We ran r2SCAN+rVV10 on Cs4Co2Fe2O9 (space group C2) and found that its energy of formation is -1.59 eV per atom.